DFT results

ordered ZnSe₀.₅Te₀.₅ (P3m1)
functional: Stillinger-Weber (force field)
remark: without LO-TO splitting
maximum zone-center phonon frequency (no LO-TO splitting): 319 cm⁻¹